formula & case & functional & remark & d(Mo–I) at the transition state for the bond being cleaved [angstrom] & magnitude of the imaginary vibrational wavenumber at the saddle point, slab kept rigid [cm-1] & total net Bader charge of the adsorbed species in the TS geometry [e] & ZPE(TS) − ZPE(reactant state) [eV] \\
\hline
*MoO$_2$I$_2$ → *MoO$_2$I + *I on Mo(321) predosed with oxygen to 10.8 atoms nm⁻² & 1.11 nm² surface supercell & rev-vdW-DF2 & the layer rearranges into a higher form than its reference, and a lower one may exist & 4.04 & 34 & -1.69 & -0.01 \\